{"compound": "NbCo₄Ag", "space_group": "#216", "system": "neutral Nb-on-Co antisite defect (NbCo), 24-atom cell", "method": "HSE06", "remark": "doubtful: the cells may be in different spin or electronic states, so their differences needn't come from the stated change", "electronic DOS in a window of about ±0.4 eV centered on the Fermi energy [states/eV per atom]": 0.376, "spin polarization near the Fermi level [%]": -15.21}
{"compound": "Cs₂AgIrCl₆", "space_group": "#225", "method": "r2SCAN", "CBM effective mass [m0]": 0.41}
{"compound": "Rb₂TcF₆", "space_group": "#164", "system": "neutral interstitial Tc (Tcᵢ), 27-atom cell", "method": "r2SCAN", "remark": "doubtful: the cell isn't fully relaxed", "electronic DOS in a window of about ±0.4 eV centered on the Fermi energy [states/eV per atom]": 0.491}
{"compound": "ZrGeO4", "space_group": "I41/a", "system": "Fe substituting for Ge, 1 in 8", "method": "r2SCAN", "net spin magnetization integrated over the cell [μ_B]": 4, "largest local spin magnetic moment μ_spin [μ_B]": 3.123}
{"compound": "Ca2Au3Sn2", "space_group": "C2/m", "system": "neutral Ca-on-Au antisite (3-fold site), 42-atom cell, from the pure elements", "method": "HSE06", "remark": "doubtful: it includes the strain energy of another functional's geometry", "formation energy E_f [eV]": 1.09}
{"compound": "NaCrSe₂", "space_group": "#160", "system": "Se-site As (AsSe) (site 2 of 2), 1 in 14", "method": "PBEsol", "substitution energy E_sub [eV]": 1.66}
{"compound": "HfSbS4", "system": "F substituting for S (next to 2 Hf and 1 Sb) in a sheet, 1 in 24", "method": "PBEsol", "remark": "doubtful", "workfunction [eV]": 5.82}
{"compound": "YSc₄AlN₆", "space_group": "#12", "system": "(100) facet, 4.7 Å film", "method": "HSE06", "remark": "doubtful: the cell's symmetry or starting geometry may have kept it from a lower structure", "calculated Eg [eV]": 0.00}
{"compound": "Li₂LaBiSe₄", "space_group": "#10", "system": "neutral Li vacancy (VLi) (site 2 of 2), 32-atom cell", "method": "PBEsol", "calculated largest eigenvalue gap in the neighborhood of the Fermi level [eV]": 1.316, "calculated highest occupied to lowest unoccupied eigenvalue gap [eV]": 0.000}
{"compound": "ScHf2N3", "space_group": "P-3m1", "system": "(11-20) surface, 9.5 Å film", "method": "HSE06", "calculated Eg [eV]": 0.00}
{"compound": "CaHgBr₂", "space_group": "#166", "system": "(11-20) facet, 6.2 Å film", "method": "LDA", "surface energy σ [J m-2]": 0.30}
{"compound": "SrMg₅P₄", "space_group": "#164", "system": "(11-20) facet, 6.3 Å film", "method": "r2SCAN", "surface energy σ [J m-2]": 0.98}